Calculated properties

Within SOGGA, Ni4Co4N [#139] (1 + 1 superlattice) (remark: doubtful: it includes the strain energy of another functional's geometry) is found to have an enthalpy of formation of 0.0 eV atom⁻¹.

ZnCdTi2O6 [R3] (1 + 1 superlattice) was studied in PBEsol, where its volume per atom equals 11 Å3/atom.

Ga4CoFe2 [#139] was studied in OFR2 (remark: doubtful: the average over energy may be far from the value at the Fermi level itself, and can even change the other way), where its density of states N(E) averaged over approximately EF ± 0.4 eV equals 0.608 states/eV per atom.

Within HLE17, ordered CaSn2Se1.5S1.5 [#13] (2 + 2 superlattice) is found to have an orientationally averaged effective hole mass (harmonic average) of 0.271 m0.